Simulation summary

1. Cd4N2Se (space group Cmcm, #63): r²SCAN computed bandgap 0.00 eV
2. Ba3ZnO4 (space group R-3c, #167): DD-PBE0 computed bandgap 3.98 eV